Simulation summary

Formula; Case; Theory; Remark; Base-10 logarithm of the equilibrium fractional coverage of the intact adsorbate at 250 °C, without reactions
amorphous SiO2 with 4.1 OH per nm²; "(cyclopentadienyl)tris(dimethylamido)hafnium adsorbed on a full inhibitor layer of pivalic acid (bound by tBuCOOH + OH* → C5H9O2* + H2O; 2.8 per nm²), less one molecule per cell,, 1.45 nm² cell, gas at 10 Pa"; transition-state theory on HSE06-D3(BJ)//r²SCAN+rVV10; "not checked against measurements; one patch of a glass that a learned potential made; the slab has a lower form; with estimated vibrations"; -5.8